Simulation summary

When InGaAl2O6 [Cm] is calculated with PBE, the minimum first-shell coordination distance d_min of Ga is 1.936 angstrom and the first-shell Ga bond distance (max.) is 2.110 angstrom. We ran PBE on Ga₂InN₃ [Cm] and found that its minimum first-shell coordination distance d_min of Ga is 1.941 angstrom and its first-shell Ga bond distance (max.) is 2.057 angstrom. We ran r2SCAN on Ru2GaBi [P21] and found that its minimum first-shell coordination distance d_min of Ga is 2.518 angstrom and its first-shell Ga bond distance (max.) is 3.267 angstrom. When Sc4Ga3BN8 [Pm] is calculated with PBE, the minimum first-shell coordination distance d_min of Ga is 1.920 angstrom and the first-shell Ga bond distance (max.) is 2.130 angstrom.